{"compound": "amorphous InGaZnO4 generated with a cooling rate of 3 K/ps", "system": "Zn atom (bonded to 4 O; 2.46 Å from the defect) at interstitial H (charge -1; as a hydroxyl; nearest metals Zn at 2.3 Å, Zn at 2.5 Å, In at 2.6 Å, In at 2.6 Å and Ga at 3.0 Å)", "method": "DFT (r2SCAN)", "remark": "such values missed their lab check; a learned potential made the glass; it may ionize in a larger cell; metals trap two of the electrons, and in HSE06 such forms are almost never as stable as charge +1", "quadrupole coupling C_Q of ⁶⁷Zn [MHz]": -23.0, "field-gradient asymmetry η": 0.75}
{"compound": "amorphous In-Ga-Zn oxide (In:Ga:Zn = 1:1:4)", "system": "Zn atom (bonded to 5 O; to 4 O without the defect; 3.84 Å from the defect) at an O vacancy (charge 0; the missing O was bonded to 1 In, 1 Ga and 1 Zn; nearest metals Ga at 1.4 Å, Zn at 1.5 Å, In at 2.8 Å, Ga at 3.3 Å and Zn at 3.5 Å)", "method": "HSE06 on r2SCAN geometries", "remark": "such values missed their lab check; a learned potential made the glass", "quadrupole coupling C_Q of ⁶⁷Zn [MHz]": 15.2}
{"compound": "amorphous In-Zn oxide (In:Zn = 1:3)", "system": "Zn atom (bonded to 4 O at 1.89 to 2.08 Å), defect-free, quenched sample 3", "method": "DFT (r2SCAN)", "remark": "such values missed their lab check; a learned potential made the glass", "quadrupole coupling C_Q of ⁶⁷Zn [MHz]": 20.9, "field-gradient asymmetry η": 0.75}
{"compound": "amorphous In-Ga-Zn oxide (In:Ga:Zn = 1:1:2)", "system": "Zn atom (bonded to 3 O; 2.45 Å from the defect) at interstitial H (charge -1; as a hydroxyl; nearest metals Ga at 2.3 Å, Zn at 2.4 Å, Zn at 2.5 Å, Ga at 2.6 Å and In at 2.8 Å)", "method": "DFT (r2SCAN)", "remark": "such values missed their lab check; a learned potential made the glass; metals trap two of the electrons, and in HSE06 such forms are almost never as stable as charge +1; includes a lasting rearrangement of the glass", "quadrupole coupling C_Q of ⁶⁷Zn [MHz]": 52.2, "field-gradient asymmetry η": 0.87}
{"compound": "a-In-Zn-O (cation ratio In:Zn = 1:1)", "system": "Zn atom (bonded to 4 O; 3.80 Å from the defect) at an O vacancy (charge +2; the missing O was bonded to 2 In and 2 Zn; nearest metals Zn at 2.1 Å, In at 2.3 Å, In at 2.5 Å, Zn at 3.0 Å and Zn at 3.1 Å)", "method": "DFT (r2SCAN)", "remark": "such values missed their lab check; a learned potential made the glass", "quadrupole coupling C_Q of ⁶⁷Zn [MHz]": -8.7, "field-gradient asymmetry η": 0.69}
{"compound": "amorphous In-Ga-Zn oxide (In:Ga:Zn = 1:3:2)", "system": "Zn atom (bonded to 3 O; to 5 O without the defect; 2.36 Å from the defect) at an O vacancy holding two H (charge +2; as one H on metal and a hydroxyl; the missing O was bonded to 1 Ga and 3 Zn; nearest metals Ga at 1.7 Å, Zn at 2.1 Å, Zn at 2.2 Å, Zn at 2.7 Å and Ga at 3.0 Å)", "method": "LAK on r2SCAN geometries", "remark": "such values missed their lab check; a learned potential made the glass; includes a lasting rearrangement of the glass", "quadrupole coupling C_Q of ⁶⁷Zn [MHz]": 43.9}
{"compound": "a-In–Ga–Zn–O with cation ratio In:Ga:Zn = 5:1:3", "system": "Zn atom (bonded to 4 O; 3.58 Å from the defect) at an O vacancy (charge +2; the missing O was bonded to 1 In, 1 Ga and 2 Zn; nearest metals Zn at 2.0 Å, Zn at 2.3 Å, In at 2.6 Å, Ga at 2.9 Å and Ga at 3.2 Å)", "method": "HSE06 on r2SCAN geometries", "remark": "such values missed their lab check; a learned potential made the glass; includes a lasting rearrangement of the glass", "quadrupole coupling C_Q of ⁶⁷Zn [MHz]": 16.9}
{"compound": "amorphous Ga-Zn oxide (Ga:Zn = 1:5)", "system": "Zn atom (bonded to 4 O; 3.44 Å from the defect) at an O vacancy (charge 0; the missing O was bonded to 4 Zn; nearest metals Zn at 1.5 Å, Zn at 1.7 Å, Zn at 2.0 Å, Zn at 2.1 Å and Zn at 2.8 Å)", "method": "DFT (r2SCAN)", "remark": "such values missed their lab check; a learned potential made the glass", "quadrupole coupling C_Q of ⁶⁷Zn [MHz]": 18.7, "field-gradient asymmetry η": 0.64}